Computed values

r2SCAN+rVV10 gives the reaction SiH2* → SiH* + H* (decomposition of an adsorbed fragment; the group's H moves to a surface Si atom that is two bonds from its site) bridging the two atoms of one dimer (Si and Si) on otherwise clean Si(001)-2×1 at ε∥ = −1.5% (2.29 nm² cell) (remark: the path was followed in a higher electronic state) a length of the newly formed H-Si bond in the product of 1.49 angstrom.
r2SCAN+rVV10 gives the reaction SiH3* → SiH2* + H* (decomposition of an adsorbed fragment; the group's H moves to a surface Si atom that is two bonds from its site) at two neighbouring atoms of a step's edge (Si-SiH3 and bare Si) on otherwise hydrogen-covered (000-1) face of 4H-SiC with bilayer steps (2.62 nm² cell) a length of the newly formed H-Si bond in the product of 1.50 angstrom.
r2SCAN+rVV10 predicts that the reaction PH2* → PH* + H* (decomposition of an adsorbed fragment; the group's H moves to a surface Si atom that is two bonds from its site, and its P atom bonds to a surface Ge atom that is two bonds from its site) at the two atoms of one dimer (Si-PH2 and Si-H) on otherwise clean Si(001)-2×1 with one Ge atom substituted at the nearest equivalent top-layer site that is not bonded to the site (2.36 nm² cell) (remark: a bare dimer is flat rather than buckled in some state; its electronic state is in doubt) has a length of the newly formed H-Si bond in the product of 1.49 angstrom and a length of the newly formed P-Ge bond in the product of 2.48 angstrom.
r2SCAN+rVV10 predicts that the reaction C2F3O2* + H2 → CF3COOH + H* at a full inhibitor layer of CF3COOH (bound by CF3COOH + NH2* → C2O2F3* + NH3; 3.4 per nm²) on amorphous Si₃N₄ with surface densities of 4.3 NH₂ and 4.3 NH per nm² (1.16 nm² cell) (remark: its edge-sharing tetrahedra may be unusually reactive; one patch of a glass that a learned potential made; the slab has a lower form) has a H–Si bond length of the newly formed bond in the product of 1.47 angstrom.